According to HSE06 with spin–orbit coupling, valence-band holes in Sr$_2$LaTa$_3$O$_{11}$ (space group Immm, No. 71) has a thermoelectric power (TEP) at 900 K with doping of 1e+18 per cubic centimetre of 782 μV/K, a thermoelectric power (TEP) at 900 K with doping of 1e+19 per cubic centimetre of 584 μV/K, a thermoelectric power (TEP) at 900 K with doping of 1e+20 per cubic centimetre of 387 μV/K and a thermoelectric power (TEP) at 900 K with doping of 1e+21 per cubic centimetre of 201 μV/K.